| formula | case | functional | remark | result |
|---|---|---|---|---|
| wurtzite-structure ZnO containing 4.17 at.% lithium and 4.17 at.% aluminum relative to total cations | unstressed, one Zn44Li2Al2O48 SQS, uniform polarity inversion across the flat-layer hexagonal state | DFT-PBEsol | not checked against measurements | polarization switching barrier 107.7 meV per formula unit; E_reversed − E_initial (dopants fixed in place) -0.8 meV per formula unit; Ps along c (ΔP/2) 86.0 μC/cm² |
| hydroxylated monoclinic HfO2(-111), with 2.3 terminal OH and 2.3 bridging OH per nm² | band of the symmetric C-H stretch of CH2 bonded to two C (mixed with the symmetric C-H stretch of CH3 bonded to C; one mode per cell) at the reacting site after the step O-H* + Si(nPr)Cl3 → O-Si(nPr)Cl2* + HCl, 1.3 nm² cell | r2SCAN+rVV10 | such values missed their lab check in r2SCAN+rVV10; the product may have lower forms | harm. freq. 3012 cm^-1; fundamental frequency in the Morse oscillator model 2882 cm^-1; vibrational wavenumber in the harmonic approximation with hydrogen exchanged for deuterium 2190 cm^-1 |
| amorphous oxide with a metal composition of In:Ga:Zn = 2:1:3 | In atom (bonded to 6 O at 2.13 to 2.36 Å), pristine structure from quench run 3 | LAK on r2SCAN geometries | such values missed their lab check, which had only other elements; a learned potential made the glass; the sign means little, as η is near 1 | C_Q(¹¹⁵In) 115 MHz |
| bare α-Al2O3(1-102) | ordered monolayer of the phosphonic acid C12H27O3P (R-PO(OH)2 → RPO3H* + H*, R = dodecyl, H* on a surface anion), 4.11 molecules per nm², 1 per cell | r2SCAN+rVV10 on rev-vdW-DF2 geometries | not checked against measurements | grafting energy per molecule from the vapour onto the ungrafted surface (favourable when negative) -5.31 eV |
| the Si vacancy on Si/W-terminated C11b WSi2(110) | ideal cut | RPBE + transition-state theory with r2SCAN vibrations | the same calculation in r2SCAN missed its lab check on pure metals' adatoms; this ideal face wouldn't be stable in equilibrium | log10[Dd (cm²/s)] across [-110] at T = 300 °C -7.1 |
| β-Si3N4(0001) with 6.0 NH2 and 6.0 NH per nm² | band of the Si-N stretch of NH2 bonded to Si (2 modes per cell) at the reacting site before the step N-H* + SiMe3Cl → N-SiMe2Cl* + CH4, 1.5 nm² cell | HSE06-D3(BJ) | such values missed their lab check in r2SCAN+rVV10 | harmonic band position averaged over modes with intensities as weights 850 cm^-1 |
| reaction MoCp2Cl2(g) + 5/7 (CH3)3CNH2(g) → Mo(s) + 16/7 CpH(g) + 5/7 CH3CN(g) + 2 HCl(g) | - | RPBE//rev-vdW-DF2 | this method missed its lab check, putting depositions too far uphill | E_elec(products) − E_elec(reactants) 2.41 eV; ΔG at 200 °C with each gas at 1 bar -0.51 eV; ΔG at 300 °C with each gas at 1 bar -1.03 eV; ΔG at 400 °C with each gas at 1 bar -1.54 eV |
| wurtzite aluminum nitride | Al_i, spin-polarized, total moment 1 μB at charge state 0 and 0 μB at charge state -1, not the lowest-energy structure but a metastable one at charge state -1 | DD-r2SCAN | such values missed their lab check | optical ionization energy (vertical) for electron detrapping from charge -1 1.61 eV; vertical optical emission energy, defect to valence band, charge -1 before capture 5.03 eV |